First-principles data

HSE06 on r²SCAN geometries predicts that an O atom (bonded to 2 Ga and 1 Zn at 1.82 to 2.01 Å) in amorphous InGaZnO4 of low density (5.53 g/cm³) (defect-free, quenched sample 6) (remark: such values missed their lab check; a learned potential made the glass) has a ¹⁷O quadrupolar coupling constant C_Q of 5.17 MHz.